{"formula": "monoclinic Cd2OS", "sg": "No. 8", "case": "(010) face, film 9.7 angstroms in thickness", "xc": "DFT-HSE06", "mean nearest-neighbour (NN) spacing [Å]": 2.230, "geometric slab thickness excluding atomic radii [Å]": 8.499, "minimum nearest-neighbour distance [Å]": 2.059}